DFT results

Task: estimate the r²SCAN on HSE06 geometries result for a vanadium dopant on a Si site in 4H-SiC (P6₃mc, No. 186) (4H polytype, charge -1, spin 1, on the quasi-cubic site of Si, about C3v symmetry, nucleus: Si with 4 C at 1.84 to 1.90 Å, 3.09 Å from the atom with the most spin, mean of 6 alike).
Answer: site spin magnetisation (Voronoi-cell integration) 0.012 electrons

Task: estimate the PBEsol on HSE06 geometries result for an O self-interstitial next to a Sn dopant on a Hf site (Oᵢ–Sn_Hf) in baddeleyite-type HfO₂ (charge +1, spin 1/2, about C1 symmetry, nucleus: Hf with 8 O at 2.09 to 2.27 Å, 2.16 Å from the atom with the most spin).
Answer: site spin magnetisation (Voronoi-cell integration) -0.010 electrons